aluminum hafnium scandium oxide glass (Al0.46Hf0.39Sc0.15O1.695) was studied in r²SCAN with HSE06's shift (remark: a learned potential made the glass), where its computed Tauc gap equals 5.713 eV and its refractive index at 633 nm equals 1.921.
Within r²SCAN with HSE06's shift, amorphous B56Al44 oxide (remark: a learned potential made the glass) is found to have a computed Tauc gap of 6.814 eV and a refractive index at 633 nm of 1.569.
Within r²SCAN with HSE06's shift, Se-Sb-As-P glass (23 at.% Sb, 17 at.% As and 9 at.% P, balance Se) (remark: a learned potential made the glass; this method failed a lab check: Tauc gap, between like materials) is found to have a computed Tauc gap of 1.223 eV.
Within r²SCAN with HSE06's shift, HZO glass (Hf:Zr = 65:35) (remark: a learned potential made the glass) is found to have a computed Tauc gap of 5.273 eV and a refractive index at 633 nm of 2.120.
Within r²SCAN with HSE06's shift, lanthanum hafnium zirconium silicon oxide glass (La0.53Hf0.23Zr0.17Si0.07O1.735) (remark: a learned potential made the glass) is found to have a computed Tauc gap of 5.346 eV and a refractive index at 633 nm of 2.047.
hafnium silicon yttrium oxide glass (Hf0.56Si0.39Y0.05O1.975) was studied in r²SCAN with HSE06's shift (remark: a learned potential made the glass), where its computed Tauc gap equals 5.795 eV and its refractive index at 633 nm equals 1.867.
Sb-S-Ge glass (35 at.% S and 18 at.% Ge, balance Sb) was studied in r²SCAN with HSE06's shift (remark: a learned potential made the glass; this method failed a lab check: Tauc gap, between like materials), where its computed Tauc gap equals 0.578 eV.
amorphous Y67Hf26Zr7 oxynitride with 44% N was studied in r²SCAN with HSE06's shift (remark: a learned potential made the glass), where its computed Tauc gap equals 3.200 eV and its refractive index at 633 nm equals 2.331.
amorphous Ge29Sb20Te51 was studied in r²SCAN with HSE06's shift (remark: a learned potential made the glass; this method failed a lab check: Tauc gap, between like materials), where its computed Tauc gap equals 0.551 eV.
Se-Te-Ge glass (33 at.% Te and 29 at.% Ge, balance Se) was studied in r²SCAN with HSE06's shift (remark: a learned potential made the glass; this method failed a lab check: Tauc gap, between like materials), where its computed Tauc gap equals 0.932 eV.
Within r²SCAN with HSE06's shift, amorphous Hf74La26 oxynitride with 41% N (remark: a learned potential made the glass) is found to have a computed Tauc gap of 3.301 eV and a refractive index at 633 nm of 2.370.
tantalum niobium hafnium oxide glass (Ta0.57Nb0.29Hf0.14O2.43) was studied in r²SCAN with HSE06's shift (remark: a learned potential made the glass), where its computed Tauc gap equals 4.359 eV and its refractive index at 633 nm equals 2.109.
Within r²SCAN with HSE06's shift, amorphous Hf36La34Zr30 oxide (remark: a learned potential made the glass) is found to have a computed Tauc gap of 5.313 eV and a refractive index at 633 nm of 2.110.
Within r²SCAN with HSE06's shift, Te-As glass (27 at.% As, balance Te) (remark: a learned potential made the glass; this method failed a lab check: Tauc gap, between like materials) is found to have a computed Tauc gap of 0.707 eV.
Te-Se-Ge-Sb glass (29 at.% Se, 16 at.% Ge and 13 at.% Sb, balance Te) was studied in r²SCAN with HSE06's shift (remark: a learned potential made the glass; this method failed a lab check: Tauc gap, between like materials), where its computed Tauc gap equals 0.928 eV.
Within r²SCAN with HSE06's shift, YZrLaON glass (14.7 at.% Y, 14.3 at.% Zr, 11.8 at.% La, 40.8 at.% O and 18.3 at.% N) (remark: a learned potential made the glass) is found to have a computed Tauc gap of 3.415 eV and a refractive index at 633 nm of 2.299.